Simulation summary

At the HSE06+D3(BJ) level, Ga5Al3TeSe7 (P3m1) (-2.25% biaxial strain in the (0001) plane, other dimensions held) shows a lowest optical phonon at the zone centre (negative if imaginary) of 16.33 cm⁻¹. According to r²SCAN+D3(BJ)-ATM, pyrochlore lutetium titanate (Fd$\bar{3}$m) ((001)-plane biaxial strain: +1%) has a lowest optical phonon at the zone centre (negative if imaginary) of -28.66 cm⁻¹, a mean electronic relative permittivity of 5.479, a long-wavelength refractive index (mean over directions) of 2.341 and a birefringence (extraordinary less ordinary index) of -0.015. According to DFT-HSE06, Cr2AlB (P63/mmc) (-0.8% uniaxial strain along [11-20]) has a lowest optical phonon at the zone centre (negative if imaginary) of 139.6 cm⁻¹. At the DFT-r2SCAN level, IrNiIn$_4$ (P4/mmm) shows a lowest optical phonon at the zone centre (negative if imaginary) of 84.59 cm⁻¹. According to DFT-PBEsol, Mg$_2$SbN (R$\bar{3}$m) (at the lattice parameters of Mg$_2$BiN) has a lowest optical phonon at the zone centre (negative if imaginary) of 42.89 cm⁻¹. At the DFT-r2SCAN level, L12 Fe$_3$Ge (uniaxially strained by -3% along [111], zero transverse strain) shows a lowest optical phonon at the zone centre (negative if imaginary) of 201.8 cm⁻¹. At the DFT-r2SCAN level, TiRu$_5$ (Cmmm) shows a lowest optical phonon at the zone centre (negative if imaginary) of 104.6 cm⁻¹. At the HISS level, CaLaGa$_4$ (Imm2) shows a lowest optical phonon at the zone centre (negative if imaginary) of 60.86 cm⁻¹.